DFT results

PBEsol+DMFT run on Ta2WMoP4 [Amm2] finished: max. long-lived d moment (PM state) = 0.109 μ_B, largest equal-time local magnetic moment of any d shell = 1.728 μ_B, quasiparticle mass renormalization = 1.038
PBEsol+DMFT run on ScTiFe2Re2 [Imm2] finished: max. long-lived d moment (PM state) = 0.975 μ_B, largest equal-time local magnetic moment of any d shell = 2.030 μ_B, quasiparticle mass renormalization = 1.862
PBEsol+DMFT run on Y2RuSi [Amm2] finished: max. long-lived d moment (PM state) = 0.000 μ_B, largest equal-time local magnetic moment of any d shell = 1.460 μ_B, quasiparticle mass renormalization = 1.045
PBEsol+DMFT run on Al2RuGa3 [R-3m] finished: max. long-lived d moment (PM state) = 0.097 μ_B, largest equal-time local magnetic moment of any d shell = 1.413 μ_B, quasiparticle mass renormalization = 1.062
PBEsol+DMFT run on Mn2ReFeB4 [Pm] finished: max. long-lived d moment (PM state) = 1.784 μ_B, largest equal-time local magnetic moment of any d shell = 2.524 μ_B
PBEsol+DMFT run on HfV2N [P4/nmm] finished: max. long-lived d moment (PM state) = 0.447 μ_B, largest equal-time local magnetic moment of any d shell = 1.936 μ_B, quasiparticle mass renormalization = 1.345
PBEsol+DMFT run on MoBr6 [P-31m], at 4.5 GPa finished: max. long-lived d moment (PM state) = 0.071 μ_B, largest equal-time local magnetic moment of any d shell = 1.779 μ_B
PBEsol+DMFT run on CoNiHg2 [P4/mmm] finished: max. long-lived d moment (PM state) = 0.958 μ_B, largest equal-time local magnetic moment of any d shell = 1.584 μ_B, quasiparticle mass renormalization = 2.685
PBEsol+DMFT run on RhPt [P4/nmm] finished: max. long-lived d moment (PM state) = 0.193 μ_B, largest equal-time local magnetic moment of any d shell = 1.311 μ_B, quasiparticle mass renormalization = 1.161
PBEsol+DMFT run on MnPt5 [Cmmm], +1% biaxial strain in the (010) plane finished: max. long-lived d moment (PM state) = 3.975 μ_B, largest equal-time local magnetic moment of any d shell = 4.075 μ_B
PBEsol+DMFT run on MoGaOBr4 [C2], on the lattice of MoGaOCl4 finished: max. long-lived d moment (PM state) = 0.870 μ_B, largest equal-time local magnetic moment of any d shell = 1.752 μ_B
PBEsol+DMFT run on CuCrO2 [Cmcm] finished: max. long-lived d moment (PM state) = 2.890 μ_B, largest equal-time local magnetic moment of any d shell = 3.041 μ_B
PBEsol+DMFT run on VB2 [R-3m] finished: max. long-lived d moment (PM state) = 0.201 μ_B, largest equal-time local magnetic moment of any d shell = 1.777 μ_B, quasiparticle mass renormalization = 1.253
PBEsol+DMFT run on MnRuNiAl [F-43m] finished: max. long-lived d moment (PM state) = 3.394 μ_B, largest equal-time local magnetic moment of any d shell = 3.595 μ_B
PBEsol+DMFT run on MnGa2Se4 [I-42m] finished: max. long-lived d moment (PM state) = 4.743 μ_B, largest equal-time local magnetic moment of any d shell = 4.771 μ_B
PBEsol+DMFT run on GeCrTe3 [R-3] finished: max. long-lived d moment (PM state) = 3.454 μ_B, largest equal-time local magnetic moment of any d shell = 3.650 μ_B
PBEsol+DMFT run on Co4Si [I4/m] finished: max. long-lived d moment (PM state) = 0.478 μ_B, largest equal-time local magnetic moment of any d shell = 1.501 μ_B, quasiparticle mass renormalization = 1.814
PBEsol+DMFT run on Ti3Ir2Pt [P4/mmm] finished: max. long-lived d moment (PM state) = 0.216 μ_B, largest equal-time local magnetic moment of any d shell = 1.599 μ_B, quasiparticle mass renormalization = 1.180
PBEsol+DMFT run on W2NiAl3 [R-3m] finished: max. long-lived d moment (PM state) = 0.000 μ_B, largest equal-time local magnetic moment of any d shell = 0.957 μ_B, quasiparticle mass renormalization = 1.035
PBEsol+DMFT run on Cr3Al [Fm-3m], on the lattice of Co3Al finished: max. long-lived d moment (PM state) = 0.634 μ_B, largest equal-time local magnetic moment of any d shell = 2.111 μ_B, quasiparticle mass renormalization = 1.583
PBEsol+DMFT run on Rh3Sb [I4/mmm] finished: max. long-lived d moment (PM state) = 0.262 μ_B, largest equal-time local magnetic moment of any d shell = 1.240 μ_B, quasiparticle mass renormalization = 1.279
PBEsol+DMFT run on Ca2CuO3 [Immm], +1.5% uniaxial strain along [001], other dimensions held finished: max. long-lived d moment (PM state) = 0.761 μ_B, largest equal-time local magnetic moment of any d shell = 0.909 μ_B
PBEsol+DMFT run on MgCdHgMnO4 [Cm], on the lattice of MgCdHgZnO4 finished: max. long-lived d moment (PM state) = 4.750 μ_B, largest equal-time local magnetic moment of any d shell = 4.775 μ_B
PBEsol+DMFT run on Ta2VC3 [P4/mmm] finished: max. long-lived d moment (PM state) = 0.235 μ_B, largest equal-time local magnetic moment of any d shell = 1.796 μ_B, quasiparticle mass renormalization = 1.190
PBEsol+DMFT run on Mn2CoGe [F-43m], -2% biaxial strain in the (001) plane finished: max. long-lived d moment (PM state) = 3.312 μ_B, largest equal-time local magnetic moment of any d shell = 3.520 μ_B
PBEsol+DMFT run on Ca2CoPtN2 [Pmmm] finished: max. long-lived d moment (PM state) = 1.768 μ_B, largest equal-time local magnetic moment of any d shell = 2.063 μ_B
PBEsol+DMFT run on HfFe2Pd9 [P-3m1] (remark: not the ground state) finished: max. long-lived d moment (PM state) = 3.013 μ_B, largest equal-time local magnetic moment of any d shell = 3.118 μ_B
PBEsol+DMFT run on VRh [Pm-3m], on the lattice of VCo finished: max. long-lived d moment (PM state) = 0.747 μ_B, largest equal-time local magnetic moment of any d shell = 1.985 μ_B, quasiparticle mass renormalization = 1.568
PBEsol+DMFT run on L12 TaCo3 [Pm-3m] finished: max. long-lived d moment (PM state) = 0.220 μ_B, largest equal-time local magnetic moment of any d shell = 1.439 μ_B, quasiparticle mass renormalization = 1.478
PBEsol+DMFT run on La2FeZnO6 [R-3], at 15 GPa finished: max. long-lived d moment (PM state) = 1.958 μ_B, largest equal-time local magnetic moment of any d shell = 2.276 μ_B
PBEsol+DMFT run on Ta2Nb2CN [P3m1] finished: max. long-lived d moment (PM state) = 0.085 μ_B, largest equal-time local magnetic moment of any d shell = 1.690 μ_B, quasiparticle mass renormalization = 1.052
PBEsol+DMFT run on CrCuTe4 [P2/m], -3% biaxial strain in the (100) plane finished: max. long-lived d moment (PM state) = 3.271 μ_B, largest equal-time local magnetic moment of any d shell = 3.506 μ_B